First-principles data

HISS predicts that a C dangling bond (backed by three Si) near the interface of SiO2 on the polar faces of 4H-SiC (0.8 Å into the 4H-SiC from interface 2, the C face, (000-1), of 4H-SiC against SiO2, total charge +1, reaction: among the atoms of C-H + H in a bond of the channel, a step that breaks C-H and Si-H and forms C-H and C-Si) (remark: one path at one site in one model; the reactants have a lower arrangement; the products have a lower arrangement; the same calculation in HSE06 missed its lab check) has an energy change of the reaction (products minus reactants) of -0.11 eV.
HSE06 predicts that a phosphorus substitutional on nitrogen (PN) in β-Si3N4 (P6_3/m, hexagonal) (on the N site with 3 Si neighbours at a mean 1.74 Å, net spin 1 μB at charge -1 and 0 μB at charge -2, in a metastable form at charge -2) (remark: one charge is never the lowest (negative U); from an extrapolated curve; such barriers missed their lab check, and real ones can be far lower) has a classical hole trapping barrier from configuration-coordinate potential energy curves, defect charge -2 before capture of 2.18 eV.
HISS gives a sodium substitutional on hafnium (NaHf) in monoclinic HfO2 (net spin 0 μB at charge -1 and 1 μB at charge -2) (remark: one charge is never the lowest (negative U); this method missed its lab check) a trap level Et − Ev (-1/-2) of 2.16 eV and a trap depth Ec − Et (-1/-2) of 4.42 eV.
r2SCAN predicts that the silicon vacancy neighboring the oxygen vacancy (VSi–VO) in low quartz (SiO2) (net spin 1 μB at charge +1 and 0 μB at charge 0) (remark: one charge is never the lowest (negative U); such energies were too low in their lab check) has an Eem^vert (e⁻ capture, initial q = +1) of 4.30 eV and a vertical photoionization energy for hole emission from charge state +1 of 2.31 eV.
ωB97M-V/C-PCM//B3LYP-D4 gives the oxidation of the Si-Si linkage in Si(SiH3)2(OH)-SiH3 (a molecular model of silicon) in aqueous media with Br2 as the oxidant (3 further explicit waters, etchant at 1 mol/L, one-step oxidation) (remark: this method missed its lab check; the change with temperature is unreliable) a common logarithm of the transition-state theory (TST) rate per bond per second in 1 molar etchant at 80 °C of -0.6.
vdW-DF2 gives the clean Ta(110) surface with adsorbed C6H5NH2 (coverage 0.81 per nm², intact) (remark: the same calculation in r2SCAN+rVV10 missed its lab check) an electronic adsorption energy ΔE_ads, exothermic negative of -1.11 eV.
DD-RSH-CAM predicts that a silver substitutional on zinc (AgZn) in rhombohedral zinc indium gallium oxide (ZnInGaO4) (R3m, rhombohedral) (remark: this charge state isn't settled) has a dNN(Ag–O) at q = +3 of 2.00 Å, a magnitude of the Ag displacement from its lattice site for defect charge +3 of 0.92 Å, a dNN(Ag–O) at q = +2 of 2.04 Å and a magnitude of the Ag displacement from its lattice site for defect charge +2 of 0.05 Å.
CCSD(T)//PBE0-D3(BJ) gives the gas-phase reaction OCHNCO → HCO + NCO (remark: not checked against measurements) a ΔH_rxn at 298 K of 384.7 kJ/mol.
HSE06-D3//r2SCAN+rVV10 predicts that CF4/Si(110):H, with each top-layer Si bonded to a single H (coverage 0.80 per nm², intact) (remark: not checked against measurements) has an electronic adsorption energy ΔE_ads, exothermic negative of -0.11 eV.
ωB97X-D3(BJ) gives gaseous ScCl3(NCMe)⁻ (doublet, anion of: (acetonitrile)trichloroscandium) a Hirshfeld charge on Sc of 0.42 e, a Hirshfeld net atomic charge on each chlorine of -0.35 e, a Hirshfeld charge on the acetonitrile ligand of -0.37 e, a Hirshfeld spin on Sc of 0.12, an integrated spin density on each Cl atom (Hirshfeld partitioning) of 0.01 and a Hirshfeld spin population on the acetonitrile ligand of 0.86.
r2SCAN+rVV10 predicts that the reaction Zr-O + H2O → Zr-OH + H-O of one molecule with one Zr-O bond in ZrO2 glass (at one 2.01 Å bond picked for a low transition state, with the attacked Zr bonded to 7 O, and the leaving O to 2 Zr at an angle of 150° to the bond, before the molecule comes) (remark: a learned potential made the glass) has a net atomic charge on the attacked Zr (Bader) of 2.67 e and a leaving O Bader charge of -1.24 e.
PBEsol predicts that paired Sc and Si vacancies in orthorhombic scandium silicide (ScSi) (Cmcm, orthorhombic) (remark: the same calculation in r2SCAN missed its lab check on diffusion in compounds) has a migration barrier along c of 1.29 eV and an activation energy for diffusion along c (formation + migration), stoichiometric crystal at 300 °C of 5.01 eV.
r2SCAN+rVV10 gives (Mg, O)-codoped rock-salt Al0.75Sc0.25N with 4.17% of the cations replaced by Mg and 4.17% of the anions by O (stress-free, one quasi-random Al34Sc12Mg2N46O2 cell) a volume per cation of 18.24 Å^3.
PBEsol ΔSCF on r2SCAN+rVV10 geometries predicts that an F atom (bonded to 2 Al of the surface) of reacted SF6 (split into F3S (on Ru), 2 × F (on Al and Ru) and F (on Al)) on bare RuAl(110) (coverage 1.00 per nm²) (remark: not checked against measurements; other products may be lower) has a BE(F 1s) + Φ(adsorbate-free surface) − BE(F 1s, F bonded to S in SF6 gas) of -5.19 eV.
HSE06 gives A15 Mo3Ge (r2SCAN structure) a ρ₀λ product (constant mean free path approximation) of 9.43 ×10⁻¹⁶ Ω m².
r2SCAN+rVV10 on rescaled rev-vdW-DF2 geometries predicts that Ni/Si-terminated NiSi(111) with one Ni atom 4.0 Å below the surface replaced by Al (axes b < a < c) (remark: the same calculation in rev-vdW-DF2 missed its lab check on pure metals) has a formation energy of substitutional Al on the Ni site, referenced to solid Al and ferromagnetic solid Ni of 2.03 eV.
r2SCAN predicts that hydrogen in an interstitial position neighboring a tantalum substitutional on hafnium (H_i–Ta_Hf) in monoclinic hafnium zirconium oxide (HfZrO4) (Pc, monoclinic) (polar orthorhombic phase, Hf and Zr in alternate (001) planes, charge -2, C1 symmetry, local vibrational mode: the highest of 3) has a harmonic frequency shift on replacing the defect's hydrogen with deuterium of -533.2 cm-1 and a H/D wavenumber ratio in the harmonic approximation on deuteration of the defect of 1.406.
HSE06 ΔSCF on r2SCAN+rVV10 geometries gives a C atom (in a molecule with no bond to the surface; bonded to 2 O and C) of intact adsorbed CF3COOH on amorphous Al2O3 with 7.2 OH per nm² (coverage 0.90 per nm²) (remark: its lab check passed, but had no case like this; one small patch, and a learned potential made the glass; the surface is metastable, as it has a lower form; at best metastable, as a reacted form is lower; less sure, as electrons probably drifted into a level that the hole pulls down) a C 1s BE (vs. E_vac of the adsorbate-free surface, one-point calibration to experiment) of 294.99 eV.
r2SCAN gives a Zn atom (bonded to 3 O; 2.64 Å from the defect) at interstitial H (charge -1; as a hydroxyl; nearest metals Zn at 2.3 Å, Zn at 2.6 Å, Zn at 2.6 Å, In at 2.7 Å and Ga at 3.0 Å) in amorphous phase of In-Ga-Zn-O with 5:1:3 cation stoichiometry (remark: not checked against measurements; a learned potential made the glass; it may ionize in a larger cell; metals trap two of the electrons, and in HSE06 such forms are almost never as stable as charge +1; without the cell's charged background, about 0.2 eV higher per unit of positive charge; with the core hole its sign may differ) an initial-state Zn 1s core-level binding energy shift relative to the Zn average in the defect-free film of 0.81 eV and a Zn 1s BE shift (initial state only, same atom, defective minus pristine) of -0.15 eV.
rev-vdW-DF2 predicts that a bilayer of H-MoSTe (Te-Mo-S from the bottom) on WSe2 in AbA AcA stacking (sites lettered from the bottom, anions in capitals, strained to a common lattice) (remark: not checked against measurements; sensitive to the choice of valence shells) has a relative energy with respect to AbA BaB stacking of 79.99 meV per unit cell and an interlayer gap Δz between the interfacial atomic planes of 3.931 Å.
r2SCAN predicts that tetragonal (P42/nmc) Hf0.5Zr0.5O2 with La on 6.25% of the cation sites and F on 3.12% of the anion sites (stress-free, one quasi-random Hf15Zr15La2O62F2 cell) (remark: the same calculation in r2SCAN+rVV10 missed its lab check; the tetragonal cell is distorted, and is tetragonal only on average) has an εr^S (static, mean) of 43.9, a lowest principal static dielectric constant at constant strain of 20.1, an ε2^S (static, ε1^S ≤ ε2^S ≤ ε3^S, principal values) of 46.0 and a highest principal static relative permittivity at constant strain of 65.5.
r2SCAN gives Al at the Σ13 (431)[-111] symmetric tilt grain boundary in bcc Mo (substituting for Mo 3.5 Å from the boundary plane, one solute atom per 1.01 nm²) (remark: this method missed its lab check) an E_seg relative to a substitutional site in bulk Mo (negative if bound) of 0.22 eV.
r2SCAN+rVV10 gives single Ta atom on freestanding GaSe monolayer with one Se vacancy in the top Se layer (at its deepest site) (remark: the atom pulls one of the sheet's from its place) a z (mid-plane of the sheet = 0) of 0.13 Å, a Bader charge of Ta of 0.81 e, a Ta magnetic moment (Hirshfeld) of 0.57 μB, a total magnetic moment of 1 μB, a d_min(Ta–Ga) of 2.51 Å and a d_min(Ta–Se) of 2.80 Å.
transition-state theory on optB88-vdW//r2SCAN+rVV10 (no better than guessing on published processes) predicts that the initial uptake of tricarbonyl(trimethylenemethane)ruthenium after the inhibitor (dimethylamino)trimethylsilane (100 Pa; a full layer wherever it stays) on Si0.5Ge0.5(100)-(2×1), with one H on each dimer atom versus amorphous SiO2 with 4.1 OH per nm² (precursor at 10 Pa) (remark: r2SCAN+rVV10 missed its lab check on sticking probabilities; first steps on ideal surfaces, not a film's selectivity; one patch of a glass that a learned potential made; the limits are for a further step that takes 1 s or no time; the reference surface relaxed to a lower form; the slab has a lower form; this approach missed its lab check on selectivity; uptake on H-terminated SiGe is rough; uptake on SiO2 is rough) has a lower-bound Δlog₁₀(uptake rate) at 150 °C (H-terminated SiGe minus SiO2) of 16.0, a lower-bound Δlog₁₀(uptake rate) at 250 °C (H-terminated SiGe minus SiO2) of 13.1, an upper limit of log10 uptake-rate selectivity for H-terminated SiGe over SiO2 at 150 °C of 20.5 and an upper limit of log10 uptake-rate selectivity for H-terminated SiGe over SiO2 at 250 °C of 17.8.